Calculated properties

At the r2SCAN meta-GGA level, Pt (Fm-3m) shows a density of states within about 0.4 eV of the Fermi level of 1.502 states/eV per atom.

At the r2SCAN meta-GGA level, Cu2AgPd3 (P-3m1, no. 164) shows a resistivity at 300 K of 3.2 μΩ cm.